Calculated properties

When the reaction Ge-Ge + CH3OH → Ge-OCH3 + H-Ge of one molecule with one Ge-Ge bond in amorphous GeSe (mean over 3 typical bonds) is calculated with r²SCAN+rVV10 (remark: barely checked against measurements; a learned potential made the glass; probably about 0.2 eV too low, to judge by coupled cluster on molecules; many such bonds gave no path; at some sites the attacked bond doesn't fully break; at some sites it includes a lasting rearrangement of the glass), the TS energy (relative to the isolated molecule and bare glass) is 2.00 eV.